Calculated properties

formula, symmetry, theory, calculated energy band gap [eV]
MoTeSe, "R3m, no. 160", B3PW91, 1.48